First-principles data

We ran r2SCAN+rVV10 with HSE06 band edges on Pca21 Bi2MoO6 (100) with a F-43m ZnSe (100) overlayer, fit 4 and found that its valence band step from Bi2MoO6 to ZnSe is 2.33 eV and its conduction band step from Bi2MoO6 to ZnSe is 1.63 eV.
When P2/c InTaO4 (010) with a P42/mnm ZnSb2O6 (101) overlayer is calculated with r2SCAN+rVV10 with HSE06 band edges, the valence band step from InTaO4 to ZnSb2O6 is -0.727 eV and the conduction band step from InTaO4 to ZnSb2O6 is -3.27 eV.
We ran r2SCAN+rVV10 with HSE06 band edges on Fm-3m MgO(100) on Fm-3m CdO(100) and found that its valence band step from CdO to MgO is -0.633 eV and its conduction band step from CdO to MgO is 5.18 eV.
When F-43m InP(110) on Cmc21 BaZnF4(010) is calculated with r2SCAN+rVV10 with HSE06 band edges, the valence band step from BaZnF4 to InP is 4.60 eV and the conduction band step from BaZnF4 to InP is -1.18 eV.
When Pnnm PtO2(100) on Amm2 BaTiO3(010) is calculated with r2SCAN+rVV10 with HSE06 band edges, the valence band step from BaTiO3 to PtO2 is 0.964 eV and the conduction band step from BaTiO3 to PtO2 is -0.438 eV.
When P-3m1 SnS2 (0001) with a R-3m CdCN2 (11-20) overlayer is calculated with r2SCAN+rVV10 with HSE06 band edges, the valence band step from SnS2 to CdCN2 is 1.54 eV and the conduction band step from SnS2 to CdCN2 is 2.86 eV.
We ran r2SCAN+rVV10 with HSE06 band edges on P63mc AlN(10-10) on I4/mmm Ca2ZnN2(001), fit 3 and found that its valence band step from Ca2ZnN2 to AlN is -1.23 eV and its conduction band step from Ca2ZnN2 to AlN is 2.81 eV.
When P63mc ZnO (10-10) with an I-42d SiO2 (110) overlayer is calculated with r2SCAN+rVV10 with HSE06 band edges, the valence band step from ZnO to SiO2 is -2.22 eV and the conduction band step from ZnO to SiO2 is 3.09 eV.
We ran r2SCAN+rVV10 with HSE06 band edges on Fd-3m Si (110) with a R-3m RbNdS2 (10-11) overlayer (remark: 4f levels left out) and found that its valence band step from Si to RbNdS2 is -1.88 eV and its conduction band step from Si to RbNdS2 is 0.0755 eV.
When F-43m BeSe (100) with a Fm-3m PbTe (100) overlayer is calculated with r2SCAN+rVV10 with HSE06 band edges, the valence band step from BeSe to PbTe is 0.199 eV and the conduction band step from BeSe to PbTe is -2.75 eV.
We ran r2SCAN+rVV10 with HSE06 band edges on P2/c InTaO4 (110) with an I-42d ZnGeP2 (110) overlayer and found that its valence band step from InTaO4 to ZnGeP2 is 2.75 eV and its conduction band step from InTaO4 to ZnGeP2 is -0.738 eV.
When P-3m1 CaMg2N2 (10-11) with a P63mc BeO (10-10) overlayer is calculated with r2SCAN+rVV10 with HSE06 band edges, the valence band step from CaMg2N2 to BeO is -3.94 eV and the conduction band step from CaMg2N2 to BeO is 2.35 eV.